compound, space group, system, functional, remark, substitution energy [eV]
ordered Mg0.75Zn0.25O, "Pm-3m, No. 221", "Cu dopant on a Zn site (CuZn), 1/4 substitution", DFT-PBEsol, -, 2.08
Pd2Pt3, "C2/m, No. 12", "Li dopant on a Pd site (LiPd), 1/12 substitution", PET-OMat-S (machine-learned potential), -, -1.36
Bi3SbSe3Te3, -, "I substituting for Se (next to 3 Bi) in a sheet, 1 in 6", revPBE, doubtful: it includes the strain energy of another functional's geometry, 0.44
MoSeTe, P-6m2, "Fe substituting for Mo (next to 6 Se), 1 in 8", SevenNet-l3i5 (machine-learned potential), doubtful: it includes the strain energy of another functional's geometry, 1.31